DFT results

Task: estimate the DFT-r2SCAN result for an ordered alloy formed by replacing 1 out of every 8 In atoms with Ge in indium phosphide (InP) (F-43m, no. 216) (charge-neutral In$_{7}$GeP$_{8}$ cell with F-43m symmetry).
Answer: lattice constant a$_{avg}$ expressed for the parent unit cell 5.882 Å

Task: estimate the DFT-PBEsol result for an ordered alloy formed by replacing 1 out of every 16 W atoms with Y in tungsten (W) (Im-3m, no. 229) (charge-neutral W$_{15}$Y cell with Pm-3m symmetry).
Answer: lattice constant a$_{avg}$ expressed for the parent unit cell 3.179 Å

Q: What does DFT-PBEsol give for an ordered alloy formed by replacing 1 out of every 16 Mo atoms with Pt in molybdenum (Mo) (Im-3m, no. 229) (charge-neutral Mo$_{15}$Pt cell with Pm-3m symmetry)?
A: The lattice constant a$_{avg}$ expressed for the parent unit cell is 3.131 Å.

Q: What does DFT-PBEsol give for an ordered alloy formed by replacing 1 out of every 16 Ru atoms with Ca in ruthenium (Ru) (P6$_{3}$/mmc, no. 194) (charge-neutral Ru$_{15}$Ca cell with P-6m2 symmetry)?
A: The lattice constant a$_{avg}$ expressed for the parent unit cell is 2.715 Å and the c$_{avg}$ (host-cell basis) is 4.316 Å.